First-principles data

6-atom Cu cluster on H-passivated Si(110) with one H per surface Si atom, lowest-energy isomer identified, without surface reaction by rev-vdW-DF2 (remark: the same calculation in r2SCAN+rVV10 missed its lab check; includes a change of depth between the clusters; a larger cell may hold a lower, longer shape; rests on an intact structure that is metastable against reacting with the surface) => fragmentation energy into adsorbed clusters of 4 and 2 atoms 1.57 eV